DFT results

Pd5Ga3 (Pbam) / PBEsol, quasi-harmonic to first order / mean linear thermal expansion at 300 K by PBEsol 13.5 10⁻⁶/K / mean linear thermal expansion from 300 to 1000 K by PBEsol 13.9 10⁻⁶/K / mean Grüneisen parameter at 300 K by PBEsol 2.45 / thermal pressure coefficient at 300 K by PBEsol 6.84 MPa/K
hexagonal Al$_{2}$IrZr$_{3}$Hf$_{3}$ (P-62m) / PBEsol, quasi-harmonic to first order / mean linear thermal expansion at 300 K by PBEsol 8.3 10⁻⁶/K / mean linear thermal expansion from 300 to 1000 K by PBEsol 8.9 10⁻⁶/K / mean Grüneisen parameter at 300 K by PBEsol 1.47 / thermal pressure coefficient at 300 K by PBEsol 2.97 MPa/K
cubic Ag$_{3}$Ba$_{4}$ (I-43d) / PBEsol, quasi-harmonic to first order / mean linear thermal expansion at 300 K by PBEsol 23.8 10⁻⁶/K / mean Grüneisen parameter at 300 K by PBEsol 1.26 / thermal pressure coefficient at 300 K by PBEsol 1.43 MPa/K
cubic InHo$_{3}$ (Pm-3m) / PBEsol, quasi-harmonic to first order / mean linear thermal expansion at 300 K by PBEsol 12.8 10⁻⁶/K / mean linear thermal expansion from 300 to 1000 K by PBEsol 13.2 10⁻⁶/K / mean Grüneisen parameter at 300 K by PBEsol 1.33
hexagonal Al$_{3}$Mo$_{2}$Zr$_{3}$B (P6$_{3}$/mcm) / PBEsol, quasi-harmonic to first order / mean linear thermal expansion at 300 K by PBEsol 6.8 10⁻⁶/K / mean linear thermal expansion from 300 to 1000 K by PBEsol 7.5 10⁻⁶/K / mean Grüneisen parameter at 300 K by PBEsol 1.36 / thermal pressure coefficient at 300 K by PBEsol 3.08 MPa/K
Ir5Zn2SiB2 (P4/mbm) / PBEsol, quasi-harmonic to first order / mean linear thermal expansion at 300 K by PBEsol 8.3 10⁻⁶/K / mean linear thermal expansion from 300 to 1000 K by PBEsol 9.0 10⁻⁶/K / mean Grüneisen parameter at 300 K by PBEsol 2.30 / thermal pressure coefficient at 300 K by PBEsol 6.80 MPa/K
NaLaS2 (Fd-3m) / PBEsol, quasi-harmonic to first order / mean linear thermal expansion at 300 K by PBEsol 18.4 10⁻⁶/K / mean Grüneisen parameter at 300 K by PBEsol 1.45 / thermal pressure coefficient at 300 K by PBEsol 2.25 MPa/K
Th2IrGe2 (C2/m) / PBEsol, quasi-harmonic to first order / mean linear thermal expansion at 300 K by PBEsol 8.3 10⁻⁶/K / mean linear thermal expansion from 300 to 1000 K by PBEsol 8.1 10⁻⁶/K / mean Grüneisen parameter at 300 K by PBEsol 1.53
cubic Ir$_{4}$Mg$_{3}$Ge (Im-3m) / PBEsol, quasi-harmonic to first order / mean linear thermal expansion at 300 K by PBEsol 10.2 10⁻⁶/K / mean linear thermal expansion from 300 to 1000 K by PBEsol 10.9 10⁻⁶/K / mean Grüneisen parameter at 300 K by PBEsol 2.12 / thermal pressure coefficient at 300 K by PBEsol 5.67 MPa/K
α-AlLiO$_{2}$ / PBEsol, quasi-harmonic to first order / mean linear thermal expansion at 300 K by PBEsol 13.1 10⁻⁶/K / mean linear thermal expansion from 300 to 1000 K by PBEsol 16.1 10⁻⁶/K / mean Grüneisen parameter at 300 K by PBEsol 1.49 / thermal pressure coefficient at 300 K by PBEsol 5.28 MPa/K [measured: AlLiO2 (phase not stated): linear thermal expansion coefficient = 12.4 10⁻⁶/K (298 to 1273 K)]
alpha-ZrSi / PBEsol, quasi-harmonic to first order / mean linear thermal expansion at 300 K by PBEsol 7.2 10⁻⁶/K / mean linear thermal expansion from 300 to 1000 K by PBEsol 7.9 10⁻⁶/K / mean Grüneisen parameter at 300 K by PBEsol 1.53 [measured: ZrSi (phase not stated): linear thermal expansion coefficient = 8.3 10⁻⁶/K]
rhombohedral Hf$_{3}$BN (R-3m) / PBEsol, quasi-harmonic to first order / mean linear thermal expansion at 300 K by PBEsol 6.1 10⁻⁶/K / mean linear thermal expansion from 300 to 1000 K by PBEsol 7.0 10⁻⁶/K / mean Grüneisen parameter at 300 K by PBEsol 1.35